{"formula": "ScTiRh", "sg": "P4/nmm", "xc": "r²SCAN", "V_zz(Sc) [×10²¹ V/m²]": 0.97, "Sc quadrupolar asymmetry parameter η_Q": 0.00, "magnitude of e²qQ/h at the Sc site [MHz]": 5.15, "frequency of the uppermost Sc NQR line [MHz]": 1.10, "V_zz(Ti) [×10²¹ V/m²]": 0.90, "Ti quadrupolar asymmetry parameter η_Q": 0.00}
{"formula": "SrNiGa2", "sg": "Cmcm", "xc": "r²SCAN", "V_zz(Sr) [×10²¹ V/m²]": 6.23, "Sr quadrupolar asymmetry parameter η_Q": 0.96, "magnitude of e²qQ/h at the Sr site [MHz]": 45.9, "frequency of the uppermost Sr NQR line [MHz]": 7.06, "V_zz(Ni) [×10²¹ V/m²]": 2.14, "Ni quadrupolar asymmetry parameter η_Q": 0.83}
{"formula": "strontium cerium phosphide (SrCeP2)", "sg": "R-3m, #166", "xc": "r2SCAN+rVV10", "V_zz(P) [×10²¹ V/m²]": 0.75, "P quadrupolar asymmetry parameter η_Q": 0.00}
{"formula": "Cu3NbO4", "sg": "I-42m", "xc": "r²SCAN", "V_zz(Nb) [×10²¹ V/m²]": 0.78, "Nb quadrupolar asymmetry parameter η_Q": 0.00, "magnitude of e²qQ/h at the Nb site [MHz]": 6.05, "frequency of the uppermost Nb NQR line [MHz]": 1.01, "V_zz(O) [×10²¹ V/m²]": -1.16, "O quadrupolar asymmetry parameter η_Q": 0.04}
{"formula": "F3KO2W", "sg": "Imma, #74", "xc": "r²SCAN", "V_zz(O) [×10²¹ V/m²]": 5.54, "O quadrupolar asymmetry parameter η_Q": 0.08, "magnitude of e²qQ/h at the O site [MHz]": 3.43, "frequency of the uppermost O NQR line [MHz]": 1.03}
{"formula": "cobalt aluminum boride (Co10AlB3)", "sg": "Fm-3m, #225", "xc": "r²SCAN", "V_zz(Al) [×10²¹ V/m²]": 0.00, "V_zz(B) [×10²¹ V/m²]": 0.19, "B quadrupolar asymmetry parameter η_Q": 0.00, "magnitude of e²qQ/h at the B site [MHz]": 0.184, "frequency of the uppermost B NQR line [MHz]": 0.092}
{"formula": "Hf2ZrNb intermetallic", "sg": "P4/mmm, #123", "xc": "r²SCAN", "V_zz(Hf) [×10²¹ V/m²]": 3.88, "Hf quadrupolar asymmetry parameter η_Q": 0.00, "magnitude of e²qQ/h at the Hf site [MHz]": 316, "frequency of the uppermost Hf NQR line [MHz]": 67.7, "V_zz(Zr) [×10²¹ V/m²]": -4.38, "Zr quadrupolar asymmetry parameter η_Q": 0.00}
{"formula": "CsLuSeTe2Zn", "sg": "Cmcm, #63", "xc": "r2SCAN+rVV10", "V_zz(Te) [×10²¹ V/m²]": 20.1, "Te quadrupolar asymmetry parameter η_Q": 0.08, "V_zz(Se) [×10²¹ V/m²]": 11.9, "Se quadrupolar asymmetry parameter η_Q": 0.08}
{"formula": "CaRu2GaP", "sg": "I4mm", "xc": "r²SCAN", "V_zz(P) [×10²¹ V/m²]": 3.52, "P quadrupolar asymmetry parameter η_Q": 0.00}
{"formula": "Mg7Ga2Al2 intermetallic", "sg": "P-1, #2", "xc": "r²SCAN", "V_zz(Ga) [×10²¹ V/m²]": 2.88, "Ga quadrupolar asymmetry parameter η_Q": 0.12, "magnitude of e²qQ/h at the Ga site [MHz]": 11.9, "frequency of the uppermost Ga NQR line [MHz]": 5.96, "V_zz(Al) [×10²¹ V/m²]": 1.41, "Al quadrupolar asymmetry parameter η_Q": 0.46}
{"formula": "Ge2Pt3Si2", "sg": "C2/m, #12", "xc": "r²SCAN", "V_zz(Ge) [×10²¹ V/m²]": 9.62, "Ge quadrupolar asymmetry parameter η_Q": 0.05, "magnitude of e²qQ/h at the Ge site [MHz]": 45.6, "frequency of the uppermost Ge NQR line [MHz]": 7.60, "V_zz(Si) [×10²¹ V/m²]": -1.89, "Si quadrupolar asymmetry parameter η_Q": 0.71}
{"formula": "Ba7Ge(BO3)6", "sg": "R-3", "xc": "r²SCAN", "V_zz(Ge) [×10²¹ V/m²]": -0.43, "Ge quadrupolar asymmetry parameter η_Q": 0.00, "magnitude of e²qQ/h at the Ge site [MHz]": 2.05, "frequency of the uppermost Ge NQR line [MHz]": 0.342, "V_zz(B) [×10²¹ V/m²]": 2.54, "B quadrupolar asymmetry parameter η_Q": 0.39}
{"formula": "rhodium zinc germanide (RhZn2Ge2)", "sg": "C2/m, #12", "xc": "r²SCAN", "V_zz(Rh) [×10²¹ V/m²]": 5.52, "Rh quadrupolar asymmetry parameter η_Q": 0.36}
{"formula": "titanium gold oxide (Ti3AuO)", "sg": "Cmcm, #63", "xc": "r²SCAN", "V_zz(O) [×10²¹ V/m²]": -1.02, "O quadrupolar asymmetry parameter η_Q": 0.16, "magnitude of e²qQ/h at the O site [MHz]": 0.629, "frequency of the uppermost O NQR line [MHz]": 0.188}
{"formula": "potassium europium cadmium antimonide (KEu2Cd2Sb3)", "sg": "Pnma, #62", "xc": "r2SCAN+rVV10", "V_zz(K) [×10²¹ V/m²]": 2.17, "K quadrupolar asymmetry parameter η_Q": 0.67, "magnitude of e²qQ/h at the K site [MHz]": 3.17, "frequency of the uppermost K NQR line [MHz]": 1.70}
{"formula": "CdHIS", "sg": "Pmn2_1, #31", "xc": "r2SCAN+rVV10", "V_zz(Cd) [×10²¹ V/m²]": 4.29, "Cd quadrupolar asymmetry parameter η_Q": 0.57, "V_zz(H) [×10²¹ V/m²]": 2.00, "H quadrupolar asymmetry parameter η_Q": 0.01, "magnitude of e²qQ/h at the H site [MHz]": 0.138, "frequency of the uppermost H NQR line [MHz]": 0.104}